With rev-vdW-DF2, we obtain for a layer of CN adsorbed on the silicon-terminated (10-11) face of hexagonal-phase MoSi2 (1.07 nm² cell) (remark: the surface itself rearranges) a Φ(θ = 0.9 nm⁻²) of 5.08 eV, an average net Bader charge on each adsorbate at 0.9 nm^-2 of -1.02 e, a Φ(θ = 3.7 nm⁻²) of 5.16 eV, an average net Bader charge on each adsorbate at 3.7 nm^-2 of -1.50 e, a Φ(θ = 5.6 nm⁻²) of 5.91 eV and an average net Bader charge on each adsorbate at 5.6 nm^-2 of -1.62 e. With PBEsol on rescaled r2SCAN geometries, we obtain for a free-standing (001) nanofilm (thickness 1.18 nm) of NbAs (I4_1md) (8 atomic layers, unlike faces with the top one Nb-terminated, with 8.3 H atoms/nm² adsorbed in an ordered layer on the top face) (remark: this method missed its lab check on elements' work functions) a (Φ_top + Φ_bottom)/2 of 5.16 eV. With r2SCAN+rVV10, we obtain for the (010) surface of NiSi (indexed in Pnma with b as the shortest axis), initially clean, following adsorption of 0.9 fluorine atoms per nm² (1.13 nm² cell) (remark: a rebuilt layer, which a real surface needn't reach; the starting surface has a lower form) a surface work function of 4.95 eV and a shift in work function (ΔΦ) caused by the surface modification of 0.16 eV. With r²SCAN, we obtain for a free-standing (0001) nanofilm (thickness 0.43 nm) of Ru (P6_3/mmc) (2 atomic layers) (remark: this method missed its lab check on elements' work functions) a Φ of 5.07 eV. Calculations on an adlayer of MoCp on Mo(110) (1.75 nm² cell) with rev-vdW-DF2 (remark: at best metastable in rev-vdW-DF2; a forced packing, past saturation) yield a Φ(θ = 4.6 nm⁻²) of 3.60 eV and an average net Bader charge on each adsorbate at 4.6 nm^-2 of -0.31 e. With PBEsol on rescaled r2SCAN geometries, we obtain for a free-standing (110) nanofilm (thickness 0.71 nm) of Al2Cu (I4/mcm) (7 atomic layers, both faces Al-terminated and cut 0.77 Å above the next Cu layer) (remark: this method missed its lab check on elements' work functions) a Φ of 4.52 eV. Calculations on pseudomorphic Fe/V(110) (3 monolayers) with r2SCAN+rVV10 (remark: the program warned about an electronic state; the slab's magnetism may be an artefact) yield a surface work function of 4.68 eV, a shortest distance between the first layer and substrate V atoms of 2.49 Å, a q_Bader per atom (first layer) of -0.28 e, an absolute Hirshfeld spin moment per atom of the top layer of 2.98 μB and a d-band center of the top layer relative to the Fermi level of -1.07 eV. Calculations on single Y atom on freestanding pristine monolayer 1H-NbS2 (where it lands, in a periodic sheet of 48 atoms) with rev-vdW-DF2 yield a φ on the metal-atom side of 4.67 eV. Calculations on pseudomorphic Ru/Ir(111) (1 monolayer) with r2SCAN+rVV10 yield a surface work function of 5.26 eV, a shortest distance between the first layer and substrate Ir atoms of 2.62 Å, a q_Bader per atom (first layer) of 0.06 e, an absolute Hirshfeld spin moment per atom of the top layer of 0.00 μB and a d-band center of the top layer relative to the Fermi level of -1.56 eV. Calculations on pseudomorphic Ti on Mo(100) (2 monolayers) with r2SCAN+rVV10 (remark: the slab's magnetism may be an artefact) yield a surface work function of 3.27 eV, a shortest distance between the first layer and substrate Mo atoms of 2.74 Å, a q_Bader per atom (first layer) of 0.73 e, an absolute Hirshfeld spin moment per atom of the top layer of 0.06 μB and a d-band center of the top layer relative to the Fermi level of 1.16 eV. Calculations on an inhibitor layer of phenol (bound by phenol → C6H5O* + ½ H2) on clean tungsten (110) surface (1.48 nm² cell, 0.7 molecules per nm²) with r2SCAN+rVV10 yield a work function (WF) of 4.46 eV. With RPBE//r2SCAN+rVV10, we obtain for RuAl(110) slab, initially bare, with O surface coverage of 23.9 atoms per square nanometre (1.00 nm² cell) (remark: a rebuilt layer, which a real surface needn't reach; r2SCAN+rVV10 missed its lab check on level shifts; r2SCAN+rVV10's magnetism here may be an artefact) a surface work function of 4.27 eV and a shift in work function (ΔΦ) caused by the surface modification of -0.31 eV.